the gas-phase dissociation AlH(SMe) → Al(SMe) + H was studied in B2GP-PLYP-D3(BJ)//ωB97X-D3(BJ) (remark: not checked against measurements), where its energy required to break the bond at T = 0 K equals 1.77 eV.